Simulation summary

transition-state theory on r2SCAN+rVV10 gives an isolated Mo atom adsorbed at the B-type ledge of Ir(111) (triangular microfacet geometry) (remark: this method missed its lab check on barriers) a step-down hop rate per path at 25 °C of 780 s⁻¹, a step-down hop rate per path at 100 °C of 68000 s⁻¹, a step-down hop rate per path at 250 °C of 1.1e+07 s⁻¹ and a step-down hop rate per path at 400 °C of 1.9e+08 s⁻¹. transition-state theory on PBEsol with r2SCAN+rVV10's prefactor predicts that a single Al adatom at a close-packed step of Al(100) (remark: the same calculation in r2SCAN+rVV10 missed its lab check on barriers) has a step-down hop rate per path at 25 °C of 0.46 s⁻¹, a step-down hop rate per path at 100 °C of 200 s⁻¹, a step-down hop rate per path at 250 °C of 210000 s⁻¹ and a step-down hop rate per path at 400 °C of 1e+07 s⁻¹. transition-state theory on RPBE with r2SCAN+rVV10's prefactor gives an isolated Pt atom adsorbed at the B-type ledge of Cu(111) (triangular microfacet geometry) (remark: the same calculation in r2SCAN+rVV10 missed its lab check on barriers; the adatom is metastable, as it's lower once it enters or rearranges the surface) a step-down hop rate per path at 25 °C of 0.036 s⁻¹, a step-down hop rate per path at 100 °C of 19 s⁻¹, a step-down hop rate per path at 250 °C of 25000 s⁻¹ and a step-down hop rate per path at 400 °C of 1.3e+06 s⁻¹. transition-state theory on PBEsol gives a single Cu adatom at a B step (with a triangular microfacet) of Ru(0001) (remark: the same calculation in r2SCAN+rVV10 missed its lab check on barriers) a step-down hop rate per path at 25 °C of 210 s⁻¹, a step-down hop rate per path at 100 °C of 21000 s⁻¹, a step-down hop rate per path at 250 °C of 4e+06 s⁻¹ and a step-down hop rate per path at 400 °C of 7.3e+07 s⁻¹. transition-state theory on r2SCAN+rVV10 with PBEsol's prefactor predicts that a single Rh adatom at an A step (with a square microfacet), with Ti in every second site of its edge, of Rh(111) (remark: this method missed its lab check on barriers; the slab's magnetism may be an artefact; the added element's arrangement is assumed) has a step-down hop rate per path at 25 °C of 0.032 s⁻¹, a step-down hop rate per path at 100 °C of 19 s⁻¹, a step-down hop rate per path at 250 °C of 29000 s⁻¹ and a step-down hop rate per path at 400 °C of 1.6e+06 s⁻¹. transition-state theory on r2SCAN+rVV10 predicts that W adatom at a close-packed Mo(110) step (remark: this method missed its lab check on barriers; the slab's magnetism may be an artefact) has a step-down hop rate per path at 25 °C of 2.8e-20 s⁻¹, a step-down hop rate per path at 100 °C of 7e-14 s⁻¹, a step-down hop rate per path at 250 °C of 1.4e-06 s⁻¹ and a step-down hop rate per path at 400 °C of 0.015 s⁻¹. transition-state theory on PBEsol gives an isolated W atom adsorbed at the B-type ledge of Pt(111) (triangular microfacet geometry) (remark: the same calculation in r2SCAN+rVV10 missed its lab check on barriers; the adatom is metastable, as it's lower once it enters or rearranges the surface) a step-down hop rate per path at 25 °C of 6.3e-11 s⁻¹, a step-down hop rate per path at 100 °C of 2.5e-06 s⁻¹, a step-down hop rate per path at 250 °C of 0.42 s⁻¹ and a step-down hop rate per path at 400 °C of 330 s⁻¹.